1. a-InGaZnO4 (low density, 5.24 g/cc), O atom (of a hydroxyl; neighbours In at 2.11 Å (which has 4 O), In at 2.13 Å (5 O); H at 0.964 Å; 0.96 Å from the defect) at an O vacancy holding two H (charge +2; as one H on metal and a hydroxyl; the missing O was bonded to 2 In and 2 Zn; nearest metals In at 2.0 Å, In at 2.2 Å, Zn at 2.2 Å, Zn at 2.3 Å and Ga at 3.4 Å): r²SCAN (remark: not checked against measurements; a learned potential made the glass; without the cell's charged background, about 0.2 eV higher per unit of positive charge; with the core hole its sign may differ) initial-state O 1s binding-energy shift (relative to its element's mean in the defect-free film) 0.72 eV, initial-state O 1s binding-energy shift (relative to the same atom without the defect) 1.46 eV
2. monoclinic O2Zr, Li dopant on a Zr site (Li_Zr), N↑ − N↓ equivalent to 1 μB at q = 0 and 0 μB at q = -1: HSE (remark: the host also self-traps holes; such energies were too low in their lab check) vertical emission energy if radiative (hole capture at charge -1) 0.18 eV, vertical photoionization energy (hole release from charge 0) 3.20 eV